Calculated properties

According to vdW-DF2, CO on an otherwise clean Pd(111) surface (molecularly adsorbed at 0.95 per nm²) has a shortest bond from adsorbate C to surface Pd of 2.13 Å.